Task: estimate the r2SCAN ΔSCF on r2SCAN+rVV10 geometries result for an N atom (in C2H6N; bonded to 2 C, and to Hf of the surface) of reacted SiH(NMe2)3 (split into C4H13N2Si (on Hf and O) and C2H6N (on Hf)) on clean (001) face of HfO2 in the monoclinic phase (coverage 0.95 × 10¹⁴ cm⁻²) (remark: not checked against measurements; the surface is metastable, as it has a lower form; other products may be lower).
Answer: N 1s XPS chemical shift vs. gas-phase SiH[N(CH3)2]3 (N bonded to 2 C and Si) -0.75 eV, initial-state N 1s binding-energy shift vs. N bound to 2 C and Si in gas-phase tris(dimethylamino)silane (TDMAS) 0.85 eV and screening contribution to the N 1s binding-energy shift relative to N bonded to 2 C and Si in tris(dimethylamino)silane vapour -1.60 eV

Q: What does PBEsol ΔSCF on HSE06 geometries give for an N atom (bonded to 3 Si at 1.69 to 1.80 Å; 2.8 Å from the defect's centre; 1.5 Å into the amorphous Si3N4 from the interface) at an N dangling bond (backed by two Si) with Se in place of the N (charge 0; 4.2 Å into the amorphous Si3N4 from the interface) in a stack of SiO2 on Si3N4 (remark: atoms' shifts narrowly missed their lab check; one small model of the interface)?
A: The N 1s core-level shift relative to the same atom in the defect-free structure is -0.25 eV, the initial-state N 1s binding energy shift relative to the same atom in the defect-free structure is -0.12 eV and the final-state contribution to the N 1s core-level shift relative to the same atom without the defect is -0.13 eV.

Task: estimate the PBEsol ΔSCF on r2SCAN+rVV10 geometries result for an N atom (bonded to 2 C and Si, and to Al of the surface) of intact adsorbed SiMe3(NMe2) on AlN(0001) with 0.75 F per top-layer Al atom (coverage 1.00 × 10¹⁴ cm⁻²) (remark: not checked against measurements; the slab has an unscreened polarization field; a bond of the surface opens).
Answer: EB(N 1s) − EB(N 1s of N bonded to 2 C and one Si in SiMe3(NMe2) gas) 1.80 eV

Task: estimate the PBEsol ΔSCF on r2SCAN+rVV10 geometries result for an N atom (in C6H16HfN2; bonded to 2 C and Hf) of the adsorbed product of the step O-H* + O-Hf(NEtMe)3* → (O)2Hf(NEtMe)2* + HNEtMe (earlier: Hf(NEtMe)4 binds at O-H and loses NEtMe as HNEtMe) on surface-hydroxylated m-ZrO2(001) (7.5 OH_br/nm²) (coverage 0.93 × 10¹⁴ cm⁻²) (remark: not checked against measurements; the product may have lower forms).
Answer: change in N 1s binding energy from its value for N bonded to 2 C and one Hf in tetrakis(ethylmethylamido)hafnium(IV) vapour -0.21 eV